Computed values

Calculations on WMo2STe5 (space group Cm) with r²SCAN+rVV10 yield a D_calc of 7.759 g/cm³, a mean nearest-neighbour (NN) spacing of 2.617 angstrom, a unit-cell edge length a of 18.07 angstrom, a b-axis lattice constant of 3.480 angstrom, a unit-cell edge length c of 7.384 angstrom and a cell angle beta (conventional cell) of 105.4 °.
With r²SCAN, we obtain for Al substituting for Pd (AlPd) in PdSnSe3 (space group C2/m) (1 in 6) (remark: doubtful: it includes the strain energy of another functional's geometry) a substitution energy E_sub of 0.00 eV.
Calculations on NpO2F2 (neptunyl fluoride) (space group R-3m) with rev-vdW-DF2 yield a unit-cell edge length a of 4.189 angstrom, a unit-cell edge length c of 15.25 angstrom, a D_calc of 6.600 g/cm³, a mean nearest-neighbour (NN) spacing of 2.034 angstrom and an average interlayer spacing of 5.084 angstrom. Measurements on it find a = 4.185, c = 15.79 Å and a density of 6.41 g/cm³ (rhombohedral).
With DD-r²SCANH, we obtain for N substituting for S (site 1 of 6) in MgCd2S3 (space group P3m1) (1 in 18) (remark: doubtful) a net spin magnetic moment per cell of 0.499 Bohr magnetons and a maximum local spin moment of 0.201 Bohr magnetons.
Calculations on the (111) facet of Mg6Ga2N (space group Fm-3m) (5.0 Å film) with r²SCAN+D3(BJ)+SOC (remark: doubtful) yield an electron work function of 3.99 eV.
With r²SCAN, we obtain for Ga substituting for Si (GaSi) in Ni6BSi2 (space group P31m) (1 in 6) an average DOS within approximately ±0.4 eV of the Fermi level of 0.493 states/eV per atom.
Calculations on Ir substituting for Rh (IrRh) in Nb6MnRh (space group Pm-3) (1 in 4) with r²SCAN yield a unit-cell edge length a of 5.109 angstrom, a mean distance between the dopant and its 12 nearest neighbours of 2.860 angstrom and a relative variation of the volume per atom of 0.020 %.
With r²SCAN, we obtain for Pd3In7 (space group Im-3m) a unit-cell edge length a of 9.499 angstrom. Measurements on it find a = 9.428 Å (Ru3Sn7 type, grown from In flux, powder XRD).
Calculations on a neutral Li vacancy in Rb2LiLuCl6 (space group Fm-3m) (40-atom cell, from the pure elements) with PBEsol+D3 (remark: doubtful: it includes the strain energy of another functional's geometry) yield an E_form of 4.90 eV.
Calculations on TiNbAl4 (space group Pm) with HSE yield an average DOS within approximately ±0.4 eV of the Fermi level of 0.304 states/eV per atom.
Calculations on N substituting for O in Ti3SiO (space group Cmcm) (1 in 6) with GGA-PBEsol yield a substitution energy E_sub of 1.34 eV.
With HSE, we obtain for the (010) surface of PbCdSn2Te4 (space group C2/m) (6.6 Å film) (remark: doubtful: it includes the strain energy of another functional's geometry) a specific surface energy of 0.33 J/m².
With GGA-PBEsol, we obtain for the (010) facet of La2RhGa (space group P21/m) (7.8 Å film) an average DOS within approximately ±0.2 eV of the Fermi level of 0.955 states/eV per atom.
Calculations on a neutral Al-site vacancy (VAl) in InGaAl2N4 (space group I-42m) (32-atom cell, from the pure elements) with HSE (remark: doubtful: it includes the strain energy of another functional's geometry) yield an E_form of 9.92 eV.
With HSE, we obtain for Fe substituting for Cu (FeCu) in MgCu4In (space group F-43m) (1 in 16) a substitution energy E_sub of 0.61 eV.
With GGA-PBEsol, we obtain for the (110) facet of Na2HgSe2 (space group I4/mmm) (9.0 Å film) an electron affinity of 3.62 eV.
Calculations on the (001) facet of Ta6Mo5Co (space group Immm) (6.7 Å film) with HSE yield a net spin moment of 0.13 μB per atom.
Calculations on a neutral P-site vacancy (VP) (site 4 of 5) in Ga8P5As3 (space group R3m) (48-atom cell, from the pure elements) with HSE (remark: doubtful: it includes the strain energy of another functional's geometry) yield an E_form of 3.97 eV.
Calculations on MgCd2HgTe4 (space group R3m) with r²SCAN+D3(BJ)-ATM yield a calculated direct gap Eg,dir of 0.709 eV.
Calculations on CrMn2Co (space group P4/mmm) with GGA-PBEsol (remark: doubtful) yield a V/N of 11.2 Å^3/atom.
Calculations on BaTiP2O8 (space group P-3) with HSE yield a calculated E_gap of 4.54 eV. In experiments on BaTiP2O8 (phase not stated), the band gap is 3.8 eV (298 K).
With r²SCAN+D3(BJ), we obtain for ZrNbO4 (space group C2/m) an E_form of -3.16 eV/atom.
With PET-OMat-S (machine-learned potential), we obtain for a neutral Pd-on-Mg antisite in MgPtPdAg (space group Pmmm) (32-atom cell, from the pure elements) an E_form of 1.77 eV.
Calculations on Pt substituting for Ir in IrSb (space group P63/mmc) (1 in 24) with PET-OMat-S (machine-learned potential) yield a substitution energy E_sub of -0.50 eV.